crystal; space group; method; result
LiCuPdF6; Pc; r2SCAN+U; "Cu 3d PDOS per atom integrated over occupied states 9.1; occupied Cu 3d band center relative to the valence band maximum -3.42 eV; Pd 4d PDOS per atom integrated over occupied states 7.9; occupied Pd 4d band center relative to the valence band maximum -2.82 eV; F 2p PDOS per atom integrated over occupied states 5.6; occupied F 2p band center relative to the valence band maximum -3.76 eV"
orthorhombic MnFe6Ga6 intermetallic; Immm, orthorhombic; r2SCAN; "Ga 4p PDOS per atom integrated over occupied states 2.4; barycentre of the filled part of the Ga 4p band referenced to the Fermi energy -3.65 eV"
Pb3Pa2Se8; C2/m; r2SCAN+rVV10; "Pb 6s PDOS per atom integrated over occupied states 1.9; occupied Pb 6s band center relative to the valence band maximum -7.00 eV; Pb 6p PDOS per atom integrated over occupied states 1.6; Pa 6d PDOS per atom integrated over occupied states 2.7; Pa 5f PDOS per atom integrated over occupied states 1.7; occupied Pa 5f band center relative to the valence band maximum -1.31 eV"
VS2; P63mc; r2SCAN+rVV10; "V 3d PDOS per atom integrated over occupied states 3.8; occupied V 3d band center relative to the valence band maximum -2.77 eV; S 3p PDOS per atom integrated over occupied states 4.4; occupied S 3p band center relative to the valence band maximum -3.39 eV"
orthorhombic Ni5PdAl6 intermetallic; Cmmm, orthorhombic; r2SCAN; "Ni 3d PDOS per atom integrated over occupied states 9.0; barycentre of the filled part of the Ni 3d band referenced to the Fermi energy -2.33 eV; Pd 4d PDOS per atom integrated over occupied states 9.3; barycentre of the filled part of the Pd 4d band referenced to the Fermi energy -4.62 eV; Al 3p PDOS per atom integrated over occupied states 2.4; barycentre of the filled part of the Al 3p band referenced to the Fermi energy -4.54 eV"
orthorhombic barium bismuth arsenide (Ba2BiAs); Cmcm, orthorhombic; r2SCAN+rVV10; "As 4s PDOS per atom integrated over occupied states 1.8; barycentre of the filled part of the As 4s band referenced to the Fermi energy -10.16 eV; As 4p PDOS per atom integrated over occupied states 4.5; barycentre of the filled part of the As 4p band referenced to the Fermi energy -2.21 eV"
monoclinic C15H20N4; C2/m, monoclinic; r2SCAN+rVV10; "C 2p PDOS per atom integrated over occupied states 2.9; occupied C 2p band center relative to the valence band maximum -5.40 eV; H 1s PDOS per atom integrated over occupied states 0.7; occupied H 1s band center relative to the valence band maximum -5.84 eV; N 2p PDOS per atom integrated over occupied states 3.2; occupied N 2p band center relative to the valence band maximum -4.64 eV"
triclinic barium nitride (BaN4); P-1, triclinic; r2SCAN; "Ba 5p PDOS per atom integrated over occupied states 6.0; barycentre of the filled part of the Ba 5p band referenced to the Fermi energy -14.15 eV; N 2p PDOS per atom integrated over occupied states 3.3; barycentre of the filled part of the N 2p band referenced to the Fermi energy -7.41 eV"
K2NaTaTe4; I-42m; r2SCAN+rVV10; "Te 5p PDOS per atom integrated over occupied states 4.7; occupied Te 5p band center relative to the valence band maximum -1.67 eV"
cubic TiRhPdCu intermetallic; F-43m, cubic; r2SCAN; "Cu 3d PDOS per atom integrated over occupied states 9.7; barycentre of the filled part of the Cu 3d band referenced to the Fermi energy -2.72 eV"
monoclinic silver platinum oxide (Ag2PtO4); C2/m, monoclinic; r2SCAN; "Ag 4d PDOS per atom integrated over occupied states 9.6; barycentre of the filled part of the Ag 4d band referenced to the Fermi energy -2.86 eV; Pt 5d PDOS per atom integrated over occupied states 7.3; barycentre of the filled part of the Pt 5d band referenced to the Fermi energy -4.73 eV; O 2p PDOS per atom integrated over occupied states 4.9; barycentre of the filled part of the O 2p band referenced to the Fermi energy -3.70 eV"
Sc2Rh5SnGe2; P4/mbm; r2SCAN; "Sc 3d PDOS per atom integrated over occupied states 1.7; barycentre of the filled part of the Sc 3d band referenced to the Fermi energy -2.76 eV; Rh 4d PDOS per atom integrated over occupied states 8.4; barycentre of the filled part of the Rh 4d band referenced to the Fermi energy -3.02 eV; Sn 5s PDOS per atom integrated over occupied states 1.3; barycentre of the filled part of the Sn 5s band referenced to the Fermi energy -8.50 eV"
monoclinic Sr8AuIn2 intermetallic; C2/m, monoclinic; r2SCAN; "Au 5d PDOS per atom integrated over occupied states 9.9; barycentre of the filled part of the Au 5d band referenced to the Fermi energy -4.34 eV; In 5s PDOS per atom integrated over occupied states 1.7; barycentre of the filled part of the In 5s band referenced to the Fermi energy -5.01 eV; In 5p PDOS per atom integrated over occupied states 3.8; barycentre of the filled part of the In 5p band referenced to the Fermi energy -0.88 eV"
hexagonal Ta6MnGa2 intermetallic; P-62m, hexagonal; r2SCAN; "Ta 5d PDOS per atom integrated over occupied states 4.0; barycentre of the filled part of the Ta 5d band referenced to the Fermi energy -2.17 eV; Mn 3d PDOS per atom integrated over occupied states 5.9; barycentre of the filled part of the Mn 3d band referenced to the Fermi energy -2.05 eV; Ga 4s PDOS per atom integrated over occupied states 1.1; barycentre of the filled part of the Ga 4s band referenced to the Fermi energy -7.28 eV"
Sc2Ni2Rh4C; I4/mmm; r2SCAN; "C 2p PDOS per atom integrated over occupied states 3.2; barycentre of the filled part of the C 2p band referenced to the Fermi energy -5.92 eV"
orthorhombic francium indium antimonide (Fr3InSb2); Ibam, orthorhombic; r2SCAN+rVV10; "In 5s PDOS per atom integrated over occupied states 1.2; occupied In 5s band center relative to the valence band maximum -5.19 eV; In 5p PDOS per atom integrated over occupied states 1.9; Sb 5s PDOS per atom integrated over occupied states 1.7; occupied Sb 5s band center relative to the valence band maximum -8.10 eV; Sb 5p PDOS per atom integrated over occupied states 4.2"
orthorhombic La3Rh3Ga intermetallic; Cmcm, orthorhombic; r2SCAN; "La 5d PDOS per atom integrated over occupied states 2.1; barycentre of the filled part of the La 5d band referenced to the Fermi energy -2.17 eV; La 4f PDOS per atom integrated over occupied states 0.2; barycentre of the filled part of the La 4f band referenced to the Fermi energy -1.94 eV; Rh 4d PDOS per atom integrated over occupied states 8.3; barycentre of the filled part of the Rh 4d band referenced to the Fermi energy -2.40 eV"
orthorhombic Ti4AgIn intermetallic; Cmmm, orthorhombic; r2SCAN; "In 5p PDOS per atom integrated over occupied states 2.7; barycentre of the filled part of the In 5p band referenced to the Fermi energy -2.73 eV"
tetragonal Ba2GaAl7 intermetallic; P-4m2, tetragonal; r2SCAN; "Al 3p PDOS per atom integrated over occupied states 2.3; barycentre of the filled part of the Al 3p band referenced to the Fermi energy -2.94 eV"
BaPdCuAl5; Imm2; r2SCAN; "Ba 5p PDOS per atom integrated over occupied states 5.9; barycentre of the filled part of the Ba 5p band referenced to the Fermi energy -13.32 eV; Pd 4d PDOS per atom integrated over occupied states 9.3; barycentre of the filled part of the Pd 4d band referenced to the Fermi energy -4.32 eV; Cu 3d PDOS per atom integrated over occupied states 9.7; barycentre of the filled part of the Cu 3d band referenced to the Fermi energy -3.99 eV"
tetragonal Y4PS3; I4/mmm, tetragonal; r2SCAN; "Y 4d PDOS per atom integrated over occupied states 2.1; P 3p PDOS per atom integrated over occupied states 3.9; barycentre of the filled part of the P 3p band referenced to the Fermi energy -3.62 eV; S 3p PDOS per atom integrated over occupied states 4.7; barycentre of the filled part of the S 3p band referenced to the Fermi energy -5.46 eV"
rhombohedral Co2FeGeO6; R3, rhombohedral; r2SCAN+U; "Ge 4p PDOS per atom integrated over occupied states 0.9; occupied Ge 4p band center relative to the valence band maximum -5.33 eV; O 2p PDOS per atom integrated over occupied states 5.1; occupied O 2p band center relative to the valence band maximum -3.43 eV"
trigonal NiSnTeO6; P-31c, trigonal; r2SCAN+U; "Te 5s PDOS per atom integrated over occupied states 0.7; occupied Te 5s band center relative to the valence band maximum -10.04 eV; Te 5p PDOS per atom integrated over occupied states 1.2; occupied Te 5p band center relative to the valence band maximum -5.96 eV; O 2p PDOS per atom integrated over occupied states 5.1; occupied O 2p band center relative to the valence band maximum -3.01 eV"
orthorhombic vanadium germanide (V5Ge); Cmmm, orthorhombic; r2SCAN; "V 3d PDOS per atom integrated over occupied states 4.0; barycentre of the filled part of the V 3d band referenced to the Fermi energy -1.48 eV; Ge 4s PDOS per atom integrated over occupied states 1.4; barycentre of the filled part of the Ge 4s band referenced to the Fermi energy -9.62 eV; Ge 4p PDOS per atom integrated over occupied states 3.2; barycentre of the filled part of the Ge 4p band referenced to the Fermi energy -3.73 eV"
La2Ir2Ga; C2/c; r2SCAN; "Ga 4s PDOS per atom integrated over occupied states 1.2; barycentre of the filled part of the Ga 4s band referenced to the Fermi energy -6.82 eV; Ga 4p PDOS per atom integrated over occupied states 2.1; barycentre of the filled part of the Ga 4p band referenced to the Fermi energy -2.74 eV"
Ba3Ca2Si2N6; C2/c; r2SCAN; "Ba 5p PDOS per atom integrated over occupied states 5.9; occupied Ba 5p band center relative to the valence band maximum -12.28 eV; Si 3p PDOS per atom integrated over occupied states 1.2; occupied Si 3p band center relative to the valence band maximum -3.60 eV; N 2p PDOS per atom integrated over occupied states 4.7; occupied N 2p band center relative to the valence band maximum -1.89 eV"
orthorhombic La3Ag11 intermetallic; Immm, orthorhombic; r2SCAN; "La 5d PDOS per atom integrated over occupied states 2.3; barycentre of the filled part of the La 5d band referenced to the Fermi energy -2.25 eV; La 4f PDOS per atom integrated over occupied states 0.1; barycentre of the filled part of the La 4f band referenced to the Fermi energy -2.10 eV; Ag 4d PDOS per atom integrated over occupied states 9.8; barycentre of the filled part of the Ag 4d band referenced to the Fermi energy -5.00 eV"
orthorhombic TaVMo6 intermetallic; Cmmm, orthorhombic; r2SCAN; "Ta 5d PDOS per atom integrated over occupied states 3.9; barycentre of the filled part of the Ta 5d band referenced to the Fermi energy -2.51 eV; V 3d PDOS per atom integrated over occupied states 3.8; barycentre of the filled part of the V 3d band referenced to the Fermi energy -1.79 eV; Mo 4d PDOS per atom integrated over occupied states 5.2; barycentre of the filled part of the Mo 4d band referenced to the Fermi energy -2.61 eV"
monoclinic C10H12N8O4; C2/c, monoclinic; r2SCAN+rVV10; "N 2p PDOS per atom integrated over occupied states 4.0; occupied N 2p band center relative to the valence band maximum -4.92 eV"
monoclinic Tl4SIF; P21/m, monoclinic; r2SCAN+rVV10; "I 5p PDOS per atom integrated over occupied states 5.2; occupied I 5p band center relative to the valence band maximum -2.13 eV; F 2p PDOS per atom integrated over occupied states 5.6; occupied F 2p band center relative to the valence band maximum -4.66 eV"
Zr6RuCu5; Cmmm; r2SCAN; "Zr 4d PDOS per atom integrated over occupied states 3.2; barycentre of the filled part of the Zr 4d band referenced to the Fermi energy -2.10 eV; Ru 4d PDOS per atom integrated over occupied states 7.4; barycentre of the filled part of the Ru 4d band referenced to the Fermi energy -2.66 eV; Cu 3d PDOS per atom integrated over occupied states 9.6; barycentre of the filled part of the Cu 3d band referenced to the Fermi energy -3.34 eV"
rhombohedral SrCa2TeO6; R-3, rhombohedral; r2SCAN; "Te 5s PDOS per atom integrated over occupied states 0.7; occupied Te 5s band center relative to the valence band maximum -8.49 eV; Te 5p PDOS per atom integrated over occupied states 1.2; occupied Te 5p band center relative to the valence band maximum -4.58 eV; O 2p PDOS per atom integrated over occupied states 5.2; occupied O 2p band center relative to the valence band maximum -1.66 eV"